1. HfNa<sub>2</sub>S<sub>3</sub>SeZn in Cm, no. 8: DFT-r2SCAN average nearest-neighbor distance at the 4-coordinate Hf site 2.429 angstrom